Q: What does the RPA on formation and cohesion (on r2SCAN's orbitals) give for CaPd2As (space group Pnma) (remark: from grey As)?
A: The formation energy by the RPA is -0.835 eV per atom.

Q: What does HSE06 give for ullmannite-type IrSbS?
A: The theoretical least direct gap is 2.32 eV.

Q: What does r2SCAN+rVV10 give for alpha-RbN3 (space group I4/mcm)?
A: The magnetic moment is 0.00 μB/atom.

Task: estimate the r²SCAN result for MnPd6Zn5 (space group Cmmm).
Answer: bulk modulus 156 GPa